Computed values

CdAgZr2 (P4mm, #99) by r²SCAN, with faces that a learned potential relaxed and DFT didn't -> formation energy of a 5 nm particle, from slabs that a learned potential relaxed and DFT didn't 0.146 eV per atom
InAl2N3 (Cmc21) by r2SCAN meta-GGA -> shear modulus 102 GPa, Young's modulus 258 GPa
Sc2NbCrC3 (Cmcm), (010) surface, no spin by r2SCAN meta-GGA -> work function 3.8 eV
Sc4Te5 (I4/m) by r²SCAN+rVV10 -> volume 27 Å³/atom